First-principles data

With r2SCAN on HSE06 geometries, we obtain for Cu on B's site in cubic BN (charge -1, spin 1/2, about Cs symmetry, nucleus: B with 4 N at 1.51 to 1.59 Å, 2.58 Å from the atom with the most spin, mean of 2 alike, the higher in isotropic coupling's size of 2 such) a ¹¹B quadrupolar coupling constant C$_{Q}$ of -0.56 MHz and a site spin magnetisation (Voronoi-cell integration) of 0.001 electrons.